DFT results

When triclinic Cu2Se3SnTeZn (No. 1) is calculated with HSE06+D3, the theoretical band gap is 0.95 eV.
When orthorhombic CsLa3O5 (No. 62) is calculated with DFT (r2SCAN), the theoretical band gap is 4.12 eV.
We ran DD-RSH-CAM with spin-orbit coupling on monoclinic CdMg2Se3 (No. 9) and found that its theoretical band gap is 3.54 eV.
When monoclinic LuNbO6Sr2 (No. 14) is calculated with DD-r²SCANH with spin-orbit coupling, the theoretical band gap is 5.73 eV.
We ran DFT (r2SCAN) on tetragonal Ni8Si (No. 139) and found that its theoretical band gap is 0.00 eV.
We ran r²SCANh on tetragonal HfMg16P32Sn15 (No. 82) and found that its theoretical band gap is 2.24 eV.
When monoclinic NdO9Ta3 (No. 11) is calculated with DFT (r2SCAN) (remark: 4f levels left out), the theoretical band gap is 3.79 eV.
When monoclinic C6H6ON2S2 (No. 4) is calculated with hybrid DFT (HSE06), the theoretical band gap is 2.65 eV.
When tetragonal CrCu2Se4 (No. 111) (start: HSE06) is calculated with GW (G0W0@HSE06), the theoretical band gap is 0.84 eV.
When K3Ag4Te4 (I-43m) is calculated with r²SCAN+rVV10, the theoretical band gap is 0.00 eV.
When trigonal Bi2Mg4O9 (No. 165) is calculated with hybrid DFT (HSE06), the theoretical band gap is 2.85 eV.
When monoclinic GeSe6Si2 (No. 15) is calculated with DD-RSH-CAM with spin-orbit coupling, the theoretical band gap is 2.43 eV.
We ran DFT (r2SCAN) on monoclinic Ba5O21Si8 (No. 15) and found that its theoretical band gap is 5.22 eV.
We ran an optimally tuned hybrid with spin-orbit coupling on trigonal Br2SSr2 (No. 164) and found that its theoretical band gap is 5.71 eV.
We ran hybrid DFT (HSE06) on triclinic K2Mo6O24SrTh2 (No. 2) and found that its theoretical band gap is 4.15 eV.
We ran evGW0 on BaBi2O4 (C2/m) and found that its theoretical band gap is 4.73 eV.
When Ca5Al5Bi (P-6m2) is calculated with DFT (r2SCAN), the theoretical band gap is 0.00 eV.
We ran hybrid DFT (HSE06) on pyrochlore Cd2O7Ta2 and found that its theoretical band gap is 3.64 eV. In experiments on it, the band gap is 3.35 eV.
When Cu3Ga3Te4Se2 (C2) is calculated with hybrid DFT (HSE06), the theoretical band gap is 1.26 eV.
We ran hybrid DFT (HSE06) on ZnP (Pbca) and found that its theoretical band gap is 1.41 eV.
We ran an optimally tuned hybrid with spin-orbit coupling on monoclinic AsAuK2S4 (No. 11) and found that its theoretical band gap is 2.57 eV.
We ran DFT (r2SCAN) on monoclinic Au11BaGa (No. 12) and found that its theoretical band gap is 0.00 eV.
When CaInI3 (Cmcm) is calculated with hybrid DFT (HSE06), the theoretical band gap is 3.50 eV.
We ran hybrid DFT (HSE06) on Sr2Ag2NiO2Se2 (I4/mmm) and found that its theoretical band gap is 1.76 eV.
We ran r²SCANh on monoclinic Ag8FeS8Sb7 (No. 8) and found that its theoretical band gap is 0.19 eV.
When Bi25VO40 (C2) is calculated with hybrid DFT (HSE06), the theoretical band gap is 2.96 eV.
When YAsTe (Pnma) is calculated with hybrid DFT (HSE06), the theoretical band gap is 0.57 eV.
We ran hybrid DFT (HSE06) on monoclinic BRbSe3 (No. 14) and found that its theoretical band gap is 2.53 eV.
We ran G0W0 with spin-orbit coupling on monoclinic Ag8Al8PoS15 (No. 5) and found that its theoretical band gap is 2.49 eV.
When orthorhombic AlSbTeZn (No. 31) is calculated with G0W0 with spin-orbit coupling, the theoretical band gap is 2.23 eV.
When rhombohedral Bi3InS6 (No. 160) is calculated with hybrid DFT (HSE06), the theoretical band gap is 1.45 eV.
We ran hybrid DFT (HSE06) on orthorhombic N2SnZn (No. 33) and found that its theoretical band gap is 1.33 eV.